Computed values

compound, space group, case, functional, result
BiSbS3, -, sheet, LDA, calculated lowest direct bandgap 1.186 eV
tetragonal MgCuPBr, No. 123, -, PBE, cell volume per atom 18.9 Å^3/atom
HfSnSi2O8, I-4m2, -, r2SCAN, ΔEf -2.88 eV atom⁻¹
orthorhombic SnGeSi2O8, No. 44, under biaxial strain of -2% in the (010) plane, BLYP, calculated lowest direct bandgap 3.128 eV